{"formula": "Sr2CaSiO", "sg": "P4/mmm", "xc": "r2SCAN", "⟨q_Bader⟩(Sr) [e]": 1.34, "⟨q_Bader⟩(Ca) [e]": 1.37, "⟨q_Bader⟩(Si) [e]": -2.50, "⟨q_Bader⟩(O) [e]": -1.55}
{"formula": "tetragonal strontium nickel palladium germanide Sr₂NiPd₃Ge₄", "sg": "P-4m2", "xc": "r2SCAN", "ħω_p [eV]": 4.91, "root-mean-square Fermi velocity [×10⁵ m/s]": 6.14, "ρ_0 × λ [×10⁻¹⁶ Ω m²]": 12.8, "plasma frequency along the direction where it is lowest [eV]": 2.95, "largest principal value of ω_p [eV]": 5.64, "ρ_0λ along the best axis [×10⁻¹⁶ Ω m²]": 9.55}
{"formula": "hexagonal strontium gold germanide SrAuGe", "sg": "P6₃/mmc", "xc": "r2SCAN", "gold 5d occupation number per atom": 9.7, "centre of gravity of the occupied Au 5d states with respect to the Fermi energy [eV]": -4.78, "germanium 4s occupation number per atom": 1.7, "centre of gravity of the occupied Ge 4s states with respect to the Fermi energy [eV]": -8.25, "germanium 4p occupation number per atom": 3.6, "centre of gravity of the occupied Ge 4p states with respect to the Fermi energy [eV]": -2.12}
{"formula": "orthorhombic lithium silver sulfide LiAgS", "sg": "Fddd", "xc": "r2SCAN shifted to the HSE06 gap", "refractive index n along [100] at λ = 589 nm": 2.53, "refractive index along the b axis at 589 nm": 2.53, "index of refraction along c at a wavelength of 589 nm": 2.44}